First-principles data

molybdenum disilicide [#139], P in an interstitial position, alternative low-energy site, P coordinated by 4 Si and 3 Mo, 0.73 Å from the nearest ideal Si position, with host Si displaced off-lattice
functional: r²SCAN
shortest P-Si distance: 2.08 Å
shortest P-Mo distance: 2.35 Å